Calculations on an atomically thin sheet of GeSb$_{2}$Se$_{4}$ (R3m) (number of layers: 1) with rev-vdW-DF2 yield an enthalpy of formation of -0.2 eV/atom.

With GGA-PBE, we obtain for ordered In$_{0.75}$Al$_{0.125}$Ga$_{0.125}$P (P1) an enthalpy of formation of -0.3 eV/atom.

With LDA, we obtain for YSc2InN4 (I4/mmm) (remark: doubtful: it includes the strain energy of another functional's geometry) an enthalpy of formation of -1.6 eV/atom.

With PET-OMAD-S+D3(BJ) (machine-learned potential), we obtain for ordered InAs$_{0.8}$Sb$_{0.2}$ (R3m) an enthalpy of formation of -0.1 eV/atom.

With SevenNet-l3i5 (machine-learned potential), we obtain for Ni$_{2}$SrAs$_{2}$ (I4/mmm) an enthalpy of formation of -0.7 eV/atom.

With MACE-MPA-0+D3(BJ) (machine-learned potential), we obtain for Be2Mg3O5 (Imm2) an enthalpy of formation of -2.8 eV/atom.

With AM05, we obtain for CuZrSi$_{2}$ (P4/nmm) (remark: doubtful: it includes the strain energy of another functional's geometry) an enthalpy of formation of -0.6 eV/atom.

In the lab, BiLi3 (Fm-3m) shows a formation enthalpy of -232.3 kJ/mol, or -0.6019 eV/atom. Calculations on BiLi$_{3}$ (P6$_{3}$/mmc) with SCAN (remark: doubtful: it includes the strain energy of another functional's geometry) yield an enthalpy of formation of -0.6 eV/atom.